r2SCAN on HSE06 geometries predicts that C(N)-C(N) in hexagonal boron nitride (at the measured lattice, charge +1, spin 1/2, about C2v symmetry, nucleus: B with 3 N at 1.43 to 1.46 Å, 2.92 Å from the atom with the most spin, mean of 2 alike) (remark: in a test radical the isotropic part was over 25% off the all-electron value) has an isotropic hyperfine parameter a for ¹¹B of -3.63 MHz and an A_dip(¹¹B) (A∥ = A_iso + 2A_dip) of -0.57 MHz.